Formula, Symmetry, Case, Functional, Result
BaCdS2O8, R-3, -, DD-r²SCANH, theoretical Eg (direct) 8.928 eV
CuLaSi, P6₃/mmc, lattice parameters set to LaZnSi values, hybrid DFT (HSE06), lowest zone-centre optic mode frequency (negative when imaginary) 74.68 cm^-1